According to HSE06+rVV10 on r2SCAN+rVV10 geometries, one Au atom adsorbed on 2% biaxially tensile-strained free-standing pristine monolayer 1H-WSe<sub>2</sub> (remark: the same calculation in r2SCAN+rVV10 missed its lab check) has a binding energy (at its deepest site, against the free atom, positive if bound) of 0.82 eV and an energy relative to the free atom (at the transition state for passing through) of 1.84 eV.
At the r²SCAN level, an O atom (bonded to 2 In and 2 Zn; 2.58 Å from the defect) at an O vacancy holding one H (charge -1; as H on metal; the missing O was bonded to 3 In and 1 Zn; nearest metals In at 1.7 Å, In at 2.1 Å, In at 2.5 Å, In at 2.7 Å and Zn at 3.7 Å) in amorphous InGaZnO_x (In/Ga/Zn molar ratio 3/1/2) (remark: not checked against measurements; a learned potential made the glass; it may ionize in a larger cell; metals trap two of the electrons, and in HSE06 such forms are almost never as stable as charge +1; without the cell's charged background, about 0.2 eV higher per unit of positive charge; with the core hole its sign may differ) shows an initial-state O 1s binding-energy shift (relative to its element's mean in the defect-free film) of 0.07 eV and an initial-state O 1s binding-energy shift (relative to the same atom without the defect) of 0.04 eV.
According to PBEsol, Sn<sub>2</sub>Cu<sub>2</sub>Ca in C2/m, monoclinic (r2SCAN-optimized geometry with lattice parameters b < c < a) has a product ρλ of resistivity and mean free path (constant mean free path, from the conductivity's mean over directions) of 14.6 ×10⁻¹⁶ Ω m².
According to r2SCAN+rVV10, a free-standing (112) film of 6 cation layers cut from anatase (I41/amd) TiO2 (at +2% biaxial strain, bare) (remark: this method missed its lab check) has a change from the bulk in the spacing between cation layers 1 and 2 (counted from the surface, mean of both faces) of -2.2 %, a change from the bulk in the spacing between cation layers 2 and 3 (counted from the surface, mean of both faces) of -0.2 % and a change from the bulk in the spacing between cation layers 3 and 4 (counted from the surface, mean of both faces) of -0.4 %.
At the optB88-vdW//rev-vdW-DF2 level, SiF3 adsorbed on Si-terminated hexagonal MoSi2(10-11) (remark: the same calculation in rev-vdW-DF2 missed its lab check) shows a formation energy (against HF(g), SiH4(g) and H2(g)) of -4.57 eV.
According to PBEsol on HSE06 geometries, Ga on Si's site next to a vacancy of Si in diamond cubic Si in Fd-3m (charge -1, spin 1, about C3v symmetry, nucleus: Si with 4 Si at 2.36 to 2.37 Å, 3.98 Å from the atom with the most spin, mean of 3 alike) (remark: the isotropic part lacks core polarization) has an isotropic ²⁹Si hyperfine coupling a of -9.80 MHz and an axial ²⁹Si hyperfine coupling b (A∥ = a + 2b) of -1.51 MHz.
According to r2SCAN+rVV10, the band of the antisymmetric deformation of CH3 bonded to N (the lower in wavenumber of 2 such; one mode per cell) at the reacting site after the step O-Hf(C5H5)(NMe2)2* → O-HfH(C5H5)(NMe2)* + MeN=CH2 (earlier: HfCp(NMe2)3 binds at O-H and loses NMe2 as HNMe2) on α-cristobalite SiO2(101) with 4.9 single silanols per nm² (1.6 nm² cell) (remark: such values missed their lab check in r2SCAN+rVV10; the product may have lower forms) has a harmonic wavenumber of 1428 cm-1 and a harmonic wavenumber with D in place of H of 1025 cm-1.
At the r²SCAN level, Al<sub>2</sub>O<sub>3</sub> in R-3c, rhombohedral (corundum lattice, loaded perpendicular to (10-10) at constant lateral cell dimensions) shows a volume change (at 1.2% tensile strain) of 1.2 %, a volume change (at 3% tensile strain) of 3.0 %, a volume change (at 6% tensile strain) of 6.0 %, a volume change (at 9% tensile strain) of 9.0 %, a volume change (at 12% tensile strain) of 12.0 % and a volume change (at 13.4% tensile strain) of 13.4 %.
At the CCSD(T)//ωB97X-D3(BJ) level, gaseous Zn(OSiMe3) (name: (trimethylsiloxo)zinc) (remark: not checked against measurements) shows a vertical ionization energy of 8.56 eV, an adiabatic ionization energy (the cation is rearranged) of 6.09 eV, a vertical electron affinity of 1.73 eV, an adiabatic electron affinity of 1.97 eV and an anion vertical detachment energy of 2.41 eV.
At the ωB97X-D3(BJ) level, the gas-phase abstraction Ir(acac)(CO)2 + CH3 → Ir(CH3C(O)CHC(CH2)O)(CO)2 + CH4 (acac: acetylacetonate) shows a C-H distance (reacting bond in the first reactant) of 1.10 Å, a C-H Mayer bond order (reacting bond in the first reactant) of 0.95, a Hirshfeld charge on the Ir in the first reactant of 0.09 e and a Hirshfeld charge on the C at the reaction site in the first reactant of -0.11 e.
According to transition-state theory on optB88-vdW//r2SCAN+rVV10, MoO2Cl2 adsorbed on wurtzite-phase ZnO(0001) hydroxylated to a coverage of 5.6 bridge-bonded OH per nm² (in-plane cell area 1.08 nm²) (remark: not checked against measurements; includes a rearrangement of the surface; the polar slab has an unscreened field) has a Arrhenius activation energy of molecular desorption (250 °C) of 3.21 eV, a log10 of the rate constant of molecular desorption in s⁻¹ (150 °C) of -20.0, a log10 of the rate constant of molecular desorption in s⁻¹ (250 °C) of -12.7, a log10 of the rate constant of molecular desorption in s⁻¹ (350 °C) of -7.7 and a log10 of the rate constant of molecular desorption in s⁻¹ (450 °C) of -4.2.
According to r2SCAN+rVV10//rev-vdW-DF2, the surface reaction between RhCl(PF₃)₂* and BH₂* giving Rh(PF₃)₂* and BH₂Cl* on rhodium (111) (remark: this method puts whole depositions too far uphill; the slab's lower magnetic state isn't used) has a reaction energy (each species adsorbed separately) of 0.46 eV.
According to r²SCAN, an H atom (neighbours In at 1.69 Å (which has 3 O); nearest O at 2.50 and 2.67 Å) at an O vacancy holding one H (charge -1; as H on metal; the missing O was bonded to 2 In and 1 Zn; nearest metals Zn at 1.7 Å, In at 1.7 Å, In at 2.3 Å, Zn at 3.2 Å and In at 3.3 Å) in low-density amorphous structure of InGaZnO<sub>4</sub> at 5.53 grams per cubic centimetre (remark: such values missed their lab check, which had only other elements; a learned potential made the glass; metals trap two of the electrons, and in HSE06 such forms are almost never as stable as charge +1) has a quadrupole coupling C_Q of ²H of 0.069 MHz and a field-gradient asymmetry η of 0.04.
According to PW6B95-D3(BJ)//ωB97X-D3(BJ), the gas-phase protolysis Ir(acac)(CO)2 + N2H4 → Ir(NH2NH)(CO)2 + Hacac (Hacac: acetylacetone (enol), acac: acetylacetonate) (remark: the same calculation in ωB97M-V missed its lab check on transition metals' reaction enthalpies) has a reaction enthalpy at 298 K of 73.0 kJ/mol.
According to rev-vdW-DF2, Ni2H in P-3m1 (remark: not checked against measurements) has an energy of formation of 0.0 eV/atom. In experiments on NiH0.5 (alloy), the formation enthalpy is -2.2 kJ/mol (298 K, calorimetry).
According to scalar-relativistic ωB97M-V, an isolated neutral Cl–V atom pair (most stable electronic state found, E = 0 for the dissociated atoms) (remark: not checked against measurements) has an interaction energy (1.8 Å apart) of -2.247 eV and an interaction energy (2 Å apart) of -3.922 eV.
According to r2SCAN+rVV10//rev-vdW-DF2, H* on W(110) (remark: the same calculation in rev-vdW-DF2 missed its lab check) has a formation energy (against H2(g)) of -0.89 eV.
According to scalar-relativistic MP2, an isolated neutral I–Ta atom pair (unrestricted formalism, lowest electronic state obtained) (remark: unlike r2SCAN's) has a net number of unpaired spins (1.5 Å apart) of 2, a net number of unpaired spins (1.6 Å apart) of 2, a net number of unpaired spins (1.8 Å apart) of 2 and a net number of unpaired spins (2.2 Å apart) of 2.
At the r2SCAN+rVV10 level, an unsupported (211) nanosheet comprising 5 cationic layers of antipolar Pbca-HfO<sub>2</sub> (indexing cell: 10.0 × 5.2 × 5.0 Å, in-plane lattice: relaxed, reference area: as cut, surfaces: bare) (remark: not checked against measurements) shows a lower principal in-plane strain from the bulk's lattice (positive if tensile) of -1.32 %, a higher principal in-plane strain from the bulk's lattice (positive if tensile) of -1.17 % and an energy gained by relaxing the in-plane lattice of 14.2 meV per cation.
At the harmonic transition-state theory on rev-vdW-DF2 level, *SiHF<sub>2</sub> → *SiF<sub>2</sub> + *H over Mo(321) (remark: this method missed its lab check on barriers) shows a log10 of the forward rate constant in s⁻¹ (200 °C) of 12.2, a log10 of the forward rate constant in s⁻¹ (300 °C) of 12.5, a log10 of the forward rate constant in s⁻¹ (400 °C) of 12.6 and a log10 of the backward rate constant in s⁻¹ (300 °C, per site at unit coverages) of 9.5.
At the r2SCAN+rVV10 level, tetragonal (P42/nmc) Hf0.5Zr0.5O2 with Lu on 6.25% of the cation sites and compensating vacancies on 1.56% of the O sites (clamped to the polar phase's (111) plane at -2% biaxial strain, in its own lowest orientation, one quasi-random Hf15Zr15Lu2O63 cell) (remark: not checked against measurements; the tetragonal cell is distorted, and is tetragonal only on average) shows a mean optical permittivity of 4.84.
At the r2SCAN + harmonic transition-state theory level, a Si dangling bond (backed by two O and one Ge) near the interface of SiO2 on Ge(001) (1.1 Å into the amorphous SiO2 from interface 2, total charge +1, reaction: Si-H + H on an anion → bare Si + H2) (remark: one path at one site in one model; the bonds that change differ from those named; only H's modes are counted, with one too many at the saddle; no tunnelling; the same calculation in HSE06 missed its lab check) shows a kinetic isotope effect on the reverse rate, hydrogen over deuterium (at 125 °C) of 1.8 and a kinetic isotope effect on the reverse rate, hydrogen over deuterium (at 400 °C) of 1.6.
At the scalar-relativistic r2SCAN level, an isolated neutral Ne–Ag atom pair (lowest of the calculated electronic states) shows an energy of the next electron configuration found above the lowest (0.2 Å apart) of 0.39 eV, an energy of the next electron configuration found above the lowest (0.25 Å apart) of 0.49 eV, an energy of the next electron configuration found above the lowest (0.3 Å apart) of 0.36 eV, an energy of the next electron configuration found above the lowest (0.35 Å apart) of 0.14 eV, an energy of the next electron configuration found above the lowest (0.4 Å apart) of 0.80 eV and an energy of the next electron configuration found above the lowest (0.45 Å apart) of 0.27 eV.
At the one-shot HSE06 on r2SCAN+rVV10 orbitals and geometries level, an isolated slab with 8 metal-atom layers built from bulk ferroelectric Pca21 ZrO<sub>2</sub> in the (011) orientation (c as the polar axis, uptake of 1 NH<sub>3</sub> per surface in a 38 Å² cell) (remark: this method missed its lab check; it may have no barrier to the lower form; sensitive to the arrangement of H; only metastable; the k-mesh can miss a band edge) shows an ionisation energy (from the bulk band edge, polarization's positive face) of 6.32 eV and an ionisation energy (from the bulk band edge, polarization's negative face) of 8.26 eV.
According to LC-ωPBE-D3(BJ)/SMD//B3LYP-D4, the cleavage of the Si-N bond in SiH(OH)<sub>2</sub>-NHSiH<sub>3</sub> (a Si3N4 model cluster) by aqueous F⁻ (associative pathway, 3 additional explicit waters, etchant concentration 1 mol/L) (remark: this method missed its lab check; ωB97M-V's Si-N barriers are far below those from measured etch rates) has a Gibbs energy barrier at 25 °C (largest rise from the reactants or any minimum reached first) of 67.2 kJ/mol and a log10 of the Eyring rate per bond in s⁻¹ (25 °C, 1 mol/L of etchant) of 1.0.
At the HSE06 level, the Ta-on-Mo substitutional defect in suspended monolayer 2H-MoS<sub>2</sub> subjected to 2% equibiaxial tension (remark: such values missed their lab check) shows a transition level above valence band (+1/0) of -0.25 eV, a transition level below conduction band (+1/0) of 2.00 eV, a transition level relative to the vacuum level (+1/0) of -6.52 eV, a transition level above valence band (0/-1) of 0.60 eV, a transition level below conduction band (0/-1) of 1.15 eV and a transition level relative to the vacuum level (0/-1) of -5.67 eV.
According to HSE06 ΔSCF on r2SCAN geometries, an O atom (neighbours Ga at 1.82 Å (which has 4 O), In at 2.09 Å (6 O), In at 2.18 Å (5 O); 2.33 Å from the defect) at interstitial H (charge -1; as H on metal; nearest metals Zn at 1.6 Å, In at 1.9 Å, Ga at 2.8 Å, In at 2.9 Å and In at 2.9 Å) in amorphous InGaZnO_x (In/Ga/Zn molar ratio 1/2/1) (remark: not checked against measurements; a learned potential made the glass; usually not the lowest form at this charge; without the cell's charged background, about 0.2 eV higher per unit of positive charge) has a core-level O 1s binding-energy shift (relative to its element's mean in the defect-free film) of -0.58 eV.
According to r2SCAN ΔSCF on HSE06 geometries, a Si atom (bonded to 1 H at 1.49 Å, 1 O at 1.63 Å and 2 Si at 2.29 to 2.31 Å; bonded to the added H; 2.3 Å into the Si from the interface) at an O vacancy with added H (charge -1; 1.1 Å into the Si from the interface) in a stack of SiO2 on Si(001) (model 2) (remark: atoms' shifts narrowly missed their lab check; one small model of the interface; the passivant doesn't stay bonded at the defect; the frozen core made Si's shifts 12% too large in test molecules) has a core-level Si 2p binding-energy shift (relative to the mean line inside the Si without the defect) of 0.28 eV.
According to r2SCAN+rVV10//rev-vdW-DF2, Cu(C<sub>2</sub>H<sub>5</sub>) on Cu(111) (remark: the same calculation in rev-vdW-DF2 missed its lab check) has a formation energy (against Cu(s), CH4(g) and H2(g)) of 2.27 eV.
According to r2SCAN with a full core hole, an O atom (neighbours Ga at 1.82 Å (which has 4 O), Zn at 1.99 Å (4 O), In at 2.06 Å (5 O)) in amorphous InGaZnO_x (In/Ga/Zn molar ratio 2/1/2) (non-defective cell, melt-quench realization 1, spectrum broadened by 1 eV, photon energies calibrated using the experimental ZnO peak) (remark: such values missed their lab check; a learned potential made the glass) has an onset of the O K-edge absorption (where the cross-section reaches 0.25 Mb) of 531.97 eV, a centroid of the O K-edge absorption (over 528 to 548 eV) of 538.26 eV, a peak energy of the O K-edge absorption (1st of 2 peaks) of 535.3 eV and a peak energy of the O K-edge absorption (2nd of 2 peaks) of 537.1 eV.
According to DD-PBE0, N on O's site in amorphous Ga-Zn oxide (Ga:Zn = 1:2) (at an O site originally bonded to Ga at 1.87 Å, Zn at 1.99 Å, Zn at 2.20 Å, Zn at 2.21 Å) (remark: a learned potential made the glass; not checked against measurements, and a related check on crystals missed; a single hole may be bound too weakly; one site in one model) has an effective correlation energy U of 0.75 eV.
At the optB88-vdW//rev-vdW-DF2 level, the surface reaction NH<sub>3</sub>* → NH<sub>2</sub>* + H* on the Al-terminated γ-TiAl(110) surface (remark: not checked against measurements) shows a reaction energy (each species adsorbed separately) of -0.74 eV.